First-principles data

r2SCAN meta-GGA gives the (110) surface plane of perovskite YGaO₃ (Pnma) (O-terminated, with half a layer of O and Y beneath) a displacement of surface oxygen atoms away from the middle of the slab of -0.06 Å. r2SCAN meta-GGA gives the (10-10) surface of α-Ti (P63/mmc) (ending in Ti over Ti) a displacement of surface titanium atoms away from the middle of the slab of -0.09 Å.